{"compound": "a shorted capacitor of wurtzite GaN (0001) between C-ended TaC(111) electrodes", "system": "8 cation planes thick, rock-salt TaC strained to fit the film, single domain, planes counted from the interface that the polarization points away from", "method": "r²SCAN+rVV10", "remark": "not checked against measurements; an interface reacted", "cation–anion polar displacement along the film normal in cation plane 7 [Å]": 0.65, "cation–anion polar displacement along the film normal in cation plane 8 [Å]": 0.66}
{"compound": "short-circuited NiAl/BaTiO₃/NiAl (001) heterostructure with Ni-terminated NiAl and with BaTiO₃ in the tetragonal P4mm phase", "system": "16 cation planes thick, ending in TiO2 below and BaO above, CsCl-type NiAl strained to fit the film, abrupt single-domain model, polarized toward the top interface, planes counted from the interface that the polarization points away from", "method": "r²SCAN+rVV10", "remark": "not checked against measurements", "cation–anion polar displacement along the film normal in cation plane 7 [Å]": 0.14, "cation–anion polar displacement along the film normal in cation plane 8 [Å]": 0.12, "cation–anion polar displacement along the film normal in cation plane 9 [Å]": 0.14, "cation–anion polar displacement along the film normal in cation plane 10 [Å]": 0.13, "cation–anion polar displacement along the film normal in cation plane 11 [Å]": 0.14, "cation–anion polar displacement along the film normal in cation plane 12 [Å]": 0.13}
{"compound": "tetragonal (P4mm) KNbO₃(001) sandwiched between NiO₂-terminated LaNiO₃(001) electrodes under short-circuit conditions", "system": "17 cation planes thick, ending in KO, cubic perovskite LaNiO3 strained to fit the film, abrupt single-domain model, planes counted from the interface that the polarization points away from", "method": "r²SCAN+rVV10", "remark": "not checked against measurements", "cation–anion polar displacement along the film normal in cation plane 7 [Å]": 0.07, "cation–anion polar displacement along the film normal in cation plane 8 [Å]": 0.12, "cation–anion polar displacement along the film normal in cation plane 9 [Å]": 0.07, "cation–anion polar displacement along the film normal in cation plane 10 [Å]": 0.12, "cation–anion polar displacement along the film normal in cation plane 11 [Å]": 0.07, "cation–anion polar displacement along the film normal in cation plane 12 [Å]": 0.12}
{"compound": "wurtzite AlN(0001) thin-film capacitor with its top and bottom Mo(111) electrodes shorted together", "system": "8 cation planes thick, bcc Mo strained to fit the film, abrupt single-domain model, planes counted from the interface that the polarization points away from", "method": "r²SCAN+rVV10", "remark": "not checked against measurements; an electrode reconstructed", "cation–anion polar displacement along the film normal in cation plane 7 [Å]": 0.59, "cation–anion polar displacement along the film normal in cation plane 8 [Å]": 0.64}
{"compound": "(0001)-oriented wurtzite Al₀.₇₅Sc₀.₂₅N between short-circuited silicon-terminated NiSi₂(111) electrodes", "system": "8 cation planes thick, ordered alloy with zigzag chains of the rarer cation, fluorite-type NiSi2 strained to fit the film, abrupt single-domain model, planes counted from the interface that the polarization points away from", "method": "r²SCAN+rVV10", "remark": "not checked against measurements", "cation–anion polar displacement along the film normal in cation plane 7 [Å]": 0.55, "cation–anion polar displacement along the film normal in cation plane 8 [Å]": 0.58}
{"compound": "t-KNbO₃(001) (space group P4mm) between VN(001) electrodes in short circuit", "system": "17 cation planes thick, ending in KO, rock-salt VN strained to fit the film, abrupt single-domain model, polarity named as it started, planes counted from the interface that the polarization points away from", "method": "r²SCAN+rVV10", "remark": "not checked against measurements; the film lost most of its polarization as it relaxed", "cation–anion polar displacement along the film normal in cation plane 7 [Å]": 0.07, "cation–anion polar displacement along the film normal in cation plane 8 [Å]": 0.07, "cation–anion polar displacement along the film normal in cation plane 9 [Å]": 0.02, "cation–anion polar displacement along the film normal in cation plane 10 [Å]": -0.02, "cation–anion polar displacement along the film normal in cation plane 11 [Å]": -0.04, "cation–anion polar displacement along the film normal in cation plane 12 [Å]": -0.11}
{"compound": "T-phase (P4mm) PbTiO₃ (001) layer between two grounded Pt (001) contacts", "system": "25 cation planes thick, ending in PbO, fcc Pt strained to fit the film, abrupt single-domain model, planes counted from the interface that the polarization points away from", "method": "r²SCAN+rVV10", "remark": "not checked against measurements", "cation–anion polar displacement along the film normal in cation plane 7 [Å]": 0.46, "cation–anion polar displacement along the film normal in cation plane 8 [Å]": 0.33, "cation–anion polar displacement along the film normal in cation plane 9 [Å]": 0.46, "cation–anion polar displacement along the film normal in cation plane 10 [Å]": 0.33, "cation–anion polar displacement along the film normal in cation plane 11 [Å]": 0.46, "cation–anion polar displacement along the film normal in cation plane 12 [Å]": 0.33}
{"compound": "wurtzite Al₀.₆₇Sc₀.₃₃N(0001) thin-film capacitor with its top and bottom Al(111) electrodes shorted together", "system": "8 cation planes thick, ordered alloy with zigzag chains of the rarer cation, fcc Al strained to fit the film, abrupt single-domain model, with 1/3 F added for each outermost cation at its top interface, polarized toward the top interface, planes counted from the interface that the polarization points away from", "method": "r²SCAN+rVV10", "remark": "not checked against measurements; an electrode reconstructed", "cation–anion polar displacement along the film normal in cation plane 7 [Å]": 0.49, "cation–anion polar displacement along the film normal in cation plane 8 [Å]": 0.53}
{"compound": "T-phase (P4mm) KNbO₃ (001) layer between two grounded Au (001) contacts", "system": "17 cation planes thick, ending in KO, fcc Au strained to fit the film, abrupt single-domain model, planes counted from the interface that the polarization points away from", "method": "r²SCAN+rVV10", "remark": "not checked against measurements", "cation–anion polar displacement along the film normal in cation plane 7 [Å]": 0.08, "cation–anion polar displacement along the film normal in cation plane 8 [Å]": 0.13, "cation–anion polar displacement along the film normal in cation plane 9 [Å]": 0.08, "cation–anion polar displacement along the film normal in cation plane 10 [Å]": 0.13, "cation–anion polar displacement along the film normal in cation plane 11 [Å]": 0.08, "cation–anion polar displacement along the film normal in cation plane 12 [Å]": 0.13}
{"compound": "a shorted capacitor of wurtzite Al0.67Sc0.33N (0001) on Ti-ended TiN(111) and under Ru(0001)", "system": "8 cation planes thick, ordered alloy with zigzag chains of the rarer cation, rock-salt TiN and hcp Ru strained to fit the film, abrupt single-domain model, polarized toward the top interface, planes counted from the interface that the polarization points away from", "method": "r²SCAN+rVV10", "remark": "not checked against measurements; the bottom electrode is strained by up to 5.6%", "cation–anion polar displacement along the film normal in cation plane 7 [Å]": 0.54, "cation–anion polar displacement along the film normal in cation plane 8 [Å]": 0.57}
{"compound": "T-phase (P4mm) PbTiO₃ (001) layer between two grounded Cr (001) contacts", "system": "17 cation planes thick, ending in TiO2, bcc Cr strained to fit the film, abrupt single-domain model, planes counted from the interface that the polarization points away from", "method": "r²SCAN+rVV10", "remark": "not checked against measurements", "cation–anion polar displacement along the film normal in cation plane 7 [Å]": 0.30, "cation–anion polar displacement along the film normal in cation plane 8 [Å]": 0.40, "cation–anion polar displacement along the film normal in cation plane 9 [Å]": 0.30, "cation–anion polar displacement along the film normal in cation plane 10 [Å]": 0.39, "cation–anion polar displacement along the film normal in cation plane 11 [Å]": 0.30, "cation–anion polar displacement along the film normal in cation plane 12 [Å]": 0.39}
{"compound": "a shorted capacitor of wurtzite AlN (0001) between Si-ended NiSi2(001) electrodes", "system": "8 cation planes thick, fluorite-type NiSi2 strained to fit the film, abrupt single-domain model, planes counted from the interface that the polarization points away from", "method": "r²SCAN+rVV10", "remark": "not checked against measurements; an electrode reconstructed", "cation–anion polar displacement along the film normal in cation plane 7 [Å]": 0.60, "cation–anion polar displacement along the film normal in cation plane 8 [Å]": 0.62}
{"compound": "tetragonal (P4mm) KNbO₃(001) sandwiched between SrO-terminated SrMoO₃(001) electrodes under short-circuit conditions", "system": "17 cation planes thick, ending in NbO2, cubic perovskite SrMoO3 strained to fit the film, abrupt single-domain model, planes counted from the interface that the polarization points away from", "method": "r²SCAN+rVV10", "remark": "not checked against measurements", "cation–anion polar displacement along the film normal in cation plane 7 [Å]": 0.11, "cation–anion polar displacement along the film normal in cation plane 8 [Å]": 0.06, "cation–anion polar displacement along the film normal in cation plane 9 [Å]": 0.06, "cation–anion polar displacement along the film normal in cation plane 10 [Å]": 0.02, "cation–anion polar displacement along the film normal in cation plane 11 [Å]": -0.01, "cation–anion polar displacement along the film normal in cation plane 12 [Å]": -0.03}
{"compound": "a shorted capacitor of tetragonal (P4mm) BaTiO3 (001) between Pt(001) electrodes", "system": "16 cation planes thick, ending in TiO2 below and BaO above, fcc Pt strained to fit the film, abrupt single-domain model, polarized toward the top interface, planes counted from the interface that the polarization points away from", "method": "r²SCAN+rVV10", "remark": "not checked against measurements", "cation–anion polar displacement along the film normal in cation plane 7 [Å]": 0.16, "cation–anion polar displacement along the film normal in cation plane 8 [Å]": 0.16, "cation–anion polar displacement along the film normal in cation plane 9 [Å]": 0.16, "cation–anion polar displacement along the film normal in cation plane 10 [Å]": 0.16, "cation–anion polar displacement along the film normal in cation plane 11 [Å]": 0.16, "cation–anion polar displacement along the film normal in cation plane 12 [Å]": 0.16}
{"compound": "tetragonal (P4mm) BaTiO₃(001) sandwiched between SrO-terminated SrRuO₃(001) electrodes under short-circuit conditions", "system": "17 cation planes thick, ending in TiO2, cubic perovskite SrRuO3 strained to fit the film, abrupt single-domain model, with Al in place of all the outermost cations at its top interface, polarized toward the top interface, planes counted from the interface that the polarization points away from", "method": "r²SCAN+rVV10", "remark": "not checked against measurements", "cation–anion polar displacement along the film normal in cation plane 7 [Å]": 0.14, "cation–anion polar displacement along the film normal in cation plane 8 [Å]": 0.12, "cation–anion polar displacement along the film normal in cation plane 9 [Å]": 0.14, "cation–anion polar displacement along the film normal in cation plane 10 [Å]": 0.12, "cation–anion polar displacement along the film normal in cation plane 11 [Å]": 0.14, "cation–anion polar displacement along the film normal in cation plane 12 [Å]": 0.12}
{"compound": "(0001)-oriented wurtzite Al₀.₆₇Sc₀.₃₃N between short-circuited silicon-terminated NiSi₂(111) electrodes", "system": "8 cation planes thick, ordered alloy with zigzag chains of the rarer cation, fluorite-type NiSi2 strained to fit the film, abrupt single-domain model, polarized from bottom to top, with one N moved from the film's outermost layer into the electrode at the bottom interface, one per 83 Å², neutral cell, planes counted from the interface that the polarization points away from", "method": "r²SCAN+rVV10", "remark": "not checked against measurements; an electrode reconstructed; the defect is spread over several sites", "cation–anion polar displacement along the film normal in cation plane 7 [Å]": 0.50, "cation–anion polar displacement along the film normal in cation plane 8 [Å]": 0.55}
{"compound": "short-circuited IrAl/BaTiO₃/IrAl (001) heterostructure with Ir-terminated IrAl and with BaTiO₃ in the tetragonal P4mm phase", "system": "16 cation planes thick, ending in TiO2 below and BaO above, CsCl-type IrAl strained to fit the film, abrupt single-domain model, polarized away from the top interface, planes counted from the interface that the polarization points away from", "method": "r²SCAN+rVV10", "remark": "not checked against measurements; the electrode is strained by up to 6.2%", "cation–anion polar displacement along the film normal in cation plane 7 [Å]": 0.12, "cation–anion polar displacement along the film normal in cation plane 8 [Å]": 0.14, "cation–anion polar displacement along the film normal in cation plane 9 [Å]": 0.12, "cation–anion polar displacement along the film normal in cation plane 10 [Å]": 0.13, "cation–anion polar displacement along the film normal in cation plane 11 [Å]": 0.11, "cation–anion polar displacement along the film normal in cation plane 12 [Å]": 0.13}